We ran transition-state theory on optB88-vdW//r²SCAN+rVV10 (no better than guessing on published processes) on the initial uptake of MoO2Cl2 with no inhibitor on bare Rh(111) vs. a-HfO2 (6.7 OH/nm²) (precursor pressure at the surface 10 Pa) (remark: r2SCAN+rVV10 missed its lab check on sticking probabilities; first steps on ideal surfaces, not a film's selectivity; one patch of a glass that a learned potential made; the limits are for a further step that takes 1 s or no time; this approach missed its lab check on selectivity; uptake on Rh(111) may be too high) and found that its lower limit of log10 of the uptake rate on Rh(111) over that on HfO2 (550 °C) is -2.1 and its upper limit of log10 of the uptake rate on Rh(111) over that on HfO2 (550 °C) is 0.1.